compound	functional	remark	result
gas-phase reaction SiH3OC(CF3)(CHC(CF3)(O)) → SiHOC(CF3)(CHC(CF3)(O)) + H2	optB88-vdW//ωB97M-V	the same calculation in ωB97M-V missed its lab check on main-group barriers	enthalpy barrier at 298 K for one step 230.1 kJ mol⁻¹
protonolysis reaction Al(C2H5)3(g) + HCl(g) → Al(C2H5)2Cl(g) + C2H6(g)	PW6B95-D3(BJ)//ωB97X-D3(BJ)	the same calculation in ωB97M-V missed its lab check on activation energies	ΔH‡ (298 K, singlet path, vs. separated reactants) -12.4 kJ mol⁻¹
the gas-phase reaction Bi(OEt)3 → Bi(OH)(OEt)2 + C2H4	CCSD(T)//PBE0-D3(BJ)	not checked against measurements	one-step enthalpic barrier at 298 K 251.9 kJ mol⁻¹
oxo-transfer reaction MoOCl3 + CO → MoCl3 + CO2 in the gas phase	r2SCAN-D4//ωB97X-D3(BJ)	the same calculation in ωB97M-V missed its lab check on activation energies	activation enthalpy ΔH‡ at 298 K (quartet pathway, relative to isolated reactants) 223.3 kJ mol⁻¹